the study of adsorption in BEEF-vdW (on RPBE's structures) gives Zn9Pt2Nd(110) surface (space group I4_1/amd) (slab: large) a Bayesian error estimate σ for the adsorption energy of chlorine (BEEF-vdW) of 0.15 eV, a BEEF-vdW ensemble spread in ΔE_ads(OH) of 0.19 eV and a BEEF-vdW ensemble spread of the difference between the Cl* and OH* binding energies of 0.08 eV.
the study of adsorption in BEEF-vdW (on RPBE's structures) predicts that Ni2LiS2(0001) surface (space group P-3m1) has a Bayesian error estimate σ for the adsorption energy of chlorine (BEEF-vdW) of 0.22 eV.
the study of adsorption in BEEF-vdW (on RPBE's structures) predicts that Ni4Hf3As4(010) surface (space group Pm) (slab: large) has a Bayesian error estimate σ for the adsorption energy of chlorine (BEEF-vdW) of 0.16 eV.